Simulation summary

Compound & Space group & System & Functional & Remark & Result & expt. \\
\hline
CN & Pnnm & As substituting for C, 1 in 16 & r2SCAN & - & lattice constant a 3.964 Å; lattice constant b 5.617 Å; lattice constant c 2.395 Å; mean distance from the doped site to its 4 nearest neighbours 1.810 Å; change in volume per atom 8.364 % & - \\
RuCaO$_{4}$ & I4$_{1}$, #80 & neutral native oxygen interstitial (O$_{i}$), 24-atom simulation cell & PBEsol+U & - & net spin moment of the cell 0.097 μB; largest spin moment on one atom 0.943 μB & - \\
AgScSe$_{2}$ & P2$_{1}$2$_{1}$2$_{1}$, #19 & (001) facet, d$_{slab}$ = 13.1 Å & PBEsol & - & electron affinity 5.1 eV & - \\
CuRh$_{2}$Nb & P4/mmm, #123 & neutral niobium-on-copper antisite (Nb$_{Cu}$), 32-atom simulation cell & r2SCAN+SOC & - & density of states within about 0.4 eV of the Fermi level 0.430 states/eV per atom & - \\
SnIrSr$_{5}$N$_{2}$ & P4/mmm, #123 & neutral nitrogen vacancy (V$_{N}$), relative to the pure elements, supercell of 36 atoms & BLYP & not the ground state; doubtful: it includes the strain energy of another functional's geometry & defect formation energy 2.6 eV & - \\
Al$_{3}$FeZr$_{3}$Si$_{2}$ & P$\bar{6}$2m, #189 & (10$\bar{1}$0) facet, d$_{slab}$ = 17.1 Å & r2SCAN & - & work function 3.6 eV & - \\
Al$_{4}$Cu$_{2}$Ti$_{3}$ & C2/m, #12 & (001) facet, d$_{slab}$ = 13.5 Å & optB88-vdW & - & density of states within about 0.2 eV of the Fermi level 0.591 states/eV per atom & - \\
ordered Cd$_{0.8}$Zn$_{0.2}$O & R3m, #160 & (11$\bar{2}$0) facet, d$_{slab}$ = 7.0 Å & HISS & - & ionization potential 7.0 eV & - \\
ordered Ga$_{0.2}$Al$_{0.8}$P$_{0.4}$As$_{0.6}$ & Imm2, #44 & neutral phosphorus vacancy (V$_{P}$) (next to 4 Al), 30-atom simulation cell & BEEF-vdW & - & net spin moment of the cell 1 μB; largest spin moment on one atom 0.039 μB & - \\
SnAu$_{2}$SrS$_{4}$ & I222, #23 & (010) facet, d$_{slab}$ = 7.6 Å & PBEsol+D3 & doubtful: it includes the strain energy of another functional's geometry & surface energy 0.7 J/m² & - \\
ZrS & I4$_{1}$md, #109 & tin-for-zirconium substitution (Sn$_{Zr}$), substituted fraction x = 1/18 & MACE-MPA-0 (machine-learned potential) & - & substitution energy 3.1 eV & - \\
MoO$_{3}$-II & - & yttrium-for-molybdenum substitution (Y$_{Mo}$), substituted fraction x = 1/8 & LDA & doubtful: it includes the strain energy of another functional's geometry & substitution energy 2.1 eV & - \\
Cu$_{3}$AsS$_{4}$ & P$\bar{4}$3m, #215 & - & r2SCAN & - & lattice constant a 5.260 Å & - \\
Au2FeCoF12 & P-1 & - & GW (G₀W₀@HSE06) & - & theoretical band gap 4.7 eV & - \\
LaY5Al4 & P4/mmm & - & r2SCAN & - & density of states within about 0.2 eV of the Fermi level 0.584 states/eV per atom & - \\
LuLaSr$_{2}$F$_{10}$ & C2, #5 & - & r2SCAN & - & volume 14 Å³ per atom & - \\
WBaN$_{3}$ & C2/m, #12 & - & mBEEF & - & theoretical smallest direct gap 1.498 eV & - \\
tetragonal SnO & - & - & r2SCAN+rVV10 & - & lattice constant a 3.799 Å; lattice constant c 4.750 Å & a = 3.79, c = 4.83 Å (romarchite) \\
ordered Hf$_{0.5}$Ti$_{0.5}$WSi$_{2}$ & Pm, #6 & antimony-for-silicon substitution (Sb$_{Si}$) (site 1 of 4), substituted fraction x = 1/16 & r2SCAN & - & lattice constant a 4.896 Å; lattice constant b 4.074 Å; lattice constant c 6.156 Å; mean distance from the doped site to its 10 nearest neighbours 2.767 Å; change in volume per atom 2.232 % & - \\
W$_{3}$TaS$_{8}$ & Imm2, #44 & chlorine-for-sulfur substitution (Cl$_{S}$) (site 4 of 4), substituted fraction x = 1/16 & PET-OMat-S (machine-learned potential) & doubtful: it includes the strain energy of another functional's geometry & substitution energy -0.1 eV & - \\
Cr3Se8 & R-3 & neutral Se-on-Cr antisite, 33-atom cell, Se-rich & SevenNet-0 (machine-learned potential) & - & defect formation energy 0.3 eV & - \\
ScAlGe & C2/m & - & PBEsol & without LO-TO splitting & top optical phonon 323 cm⁻¹ & - \\
CuC$_{2}$N$_{3}$ & Cmcm, #63 & iridium-for-copper substitution (Ir$_{Cu}$), dopant: Ir, 16.7% & HSE06+D3(BJ) & - & theoretical gap between filled and empty levels 1.031 eV; net spin moment of the cell 2 μB; largest spin moment on one atom 0.983 μB & - \\
In$_{2}$FeO$_{4}$ & I4$_{1}$/amd, #141 & antimony-for-iron substitution (Sb$_{Fe}$), substituted fraction x = 1/4 & PBEsol+DMFT & - & largest lasting moment of a d shell in the paramagnet 3.860 μB; largest instantaneous moment of a d shell 3.880 μB & - \\